{"formula": "platinum digermanide (PtGe2)", "sg": "Pnnm", "xc": "PBEsol", "electronic DOS in a window of about ±0.4 eV centered on the Fermi energy [states/eV per atom]": 0.372}
{"formula": "AlRu2Si", "sg": "P4/mmm", "case": "iridium-on-ruthenium substitution (Ir_{Ru}), 1 of 16 replaced", "xc": "HSEsol", "electronic DOS in a window of about ±0.4 eV centered on the Fermi energy [states/eV per atom]": 0.189}
{"formula": "Ba4Ag2Ga", "sg": "R-3m", "case": "neutral Ag-on-Ga antisite, 28-atom cell", "xc": "HSE06", "electronic DOS in a window of about ±0.4 eV centered on the Fermi energy [states/eV per atom]": 0.677}
{"formula": "Zn8IrMg3", "sg": "P3m1", "xc": "LDA", "electronic DOS in a window of about ±0.4 eV centered on the Fermi energy [states/eV per atom]": 0.270}